{"formula": "NaTlZnCl4", "sg": "P21/m", "xc": "r2SCAN + SOC", "energy separation of the spin-split valence bands [meV]": 0.00, "linear spin-splitting coefficient for holes [eV Å]": 0.00, "conduction-band spin splitting [meV]": 0.00, "k-linear conduction-band spin-splitting coefficient [eV Å]": 0.00}
{"formula": "Al₁₂Ga₂Zn₅", "sg": "Immm", "xc": "r2SCAN", "average volume of zinc atoms by Bader partitioning [Å³]": 16.8, "average volume of gallium atoms by Bader partitioning [Å³]": 22.2, "average volume of aluminum atoms by Bader partitioning [Å³]": 15.0}
{"formula": "C4H2ClN3O2", "sg": "Pna21", "xc": "r2SCAN+rVV10", "ΔEf [eV atom⁻¹]": -0.04}
{"formula": "V₂NaRbO₆", "sg": "C2/c", "xc": "HSE06", "calculated bandgap [eV]": 4.86}
{"formula": "CuLaRbO₃", "sg": "C2/m", "xc": "r2SCAN+U", "ΔEf [eV atom⁻¹]": -2.24}
{"formula": "MgIr2Ge", "sg": "P4/mmm", "case": "193Ir Mössbauer spectrum", "xc": "r2SCAN", "Ir Mössbauer isomer shift with respect to iridium metal [mm/s]": -0.84}
{"formula": "GaCdPS", "sg": "R3m", "xc": "r2SCAN shifted to the HSE06 gap", "zero-frequency electronic refractive index": 2.67, "electronic part of the relative permittivity (εel)": 7.11, "refractive index at a wavelength of 589 nm": 2.96, "long-wavelength refractive-index anisotropy": 0.012, "birefringence value (Δn) at λ = 589 nm": 0.105, "E_onset (direct absorption, α = 1/μm) [eV]": 2.19}
{"formula": "CaCrO4", "sg": "Cmcm", "xc": "r2SCAN + SOC", "r2SCAN Eg w/ SOC [eV]": 3.04}